Simulation summary

* NdNiSn (space group Pnma): r2SCAN orbital-resolved DOS at EF for Nd 5d (eV⁻¹ per Nd atom) 0.77, orbital-resolved DOS at EF for Ni 3d (eV⁻¹ per Ni atom) 0.81, orbital-resolved DOS at EF for Sn 5s (eV⁻¹ per Sn atom) 0.029, orbital-resolved DOS at EF for Sn 5p (eV⁻¹ per Sn atom) 0.58
* Ba₂CaSnSe₄ (space group P2/m): r²SCAN+rVV10 zz component of the Ca electric-field-gradient tensor in its principal axis system 0.58 ×10²¹ V/m², calcium electric field gradient (EFG) asymmetry parameter 0.01, Ca NQCC (absolute value) 0.573 MHz, highest Ca NQR frequency 0.123 MHz, zz component of the Sn electric-field-gradient tensor in its principal axis system 0.35 ×10²¹ V/m², tin electric field gradient (EFG) asymmetry parameter 0.17